Calculated properties

With DFT-HSE06, we obtain for LiAlTe2 (space group I-42d) a mean atomic volume of 30.0 Å³ per atom.
Calculations on tetragonal AgZnCdAlS4 (space group I-4, #82) with DFT-r2SCAN yield a mean atomic volume of 21.7 Å³ per atom.